DFT results

Within mBJ, RbCuMnS$_{2}$ (space group No. 119) is found to have a largest single-site spin moment (m$_{max}$) of 4.183 μB.
A 2D sheet of Mn$_{3}$PtS$_{8}$ (space group No. 166) (thickness 1 layer) was studied in LDA, where its largest single-site spin moment (m$_{max}$) equals 2.962 μB.
A neutral F vacancy (site 1 of 3) in MgInF5 (space group C2/c) (28-atom cell) was studied in TASK (remark: doubtful: differences from other cells or methods may come from unequal k-meshes, smearings or other settings), where its largest single-site spin moment (m$_{max}$) equals 0.391 μB.
Within PBEsol, ruthenium on the tin site (Ru$_\text{Sn}$) in LN-type zinc metastannate (sublattice concentration 1/8) (remark: doubtful: two programs disagree under PBEsol) is found to have a largest single-site spin moment (m$_{max}$) of 1.236 μB.
Within r2SCAN, a neutral vacant oxygen site (Va$_\text{O}$) (site 3 of 3) in K$_{2}$BaCuN$_{6}$O$_{12}$ (space group No. 69) (44-atom supercell) is found to have a largest single-site spin moment (m$_{max}$) of 0.551 μB.
Sr$_{2}$UAg$_{2}$S$_{5}$ (space group No. 12) was studied in PBEsol, where its largest single-site spin moment (m$_{max}$) equals 1.982 μB.
the β-YF3-type gadolinium fluoride (100) surface (9.8 Å thick film) was studied in HSEsol, where its largest single-site spin moment (m$_{max}$) equals 6.934 μB.
KGeVCl$_{6}$ (space group No. 149) was studied in WC, where its largest single-site spin moment (m$_{max}$) equals 1.922 μB.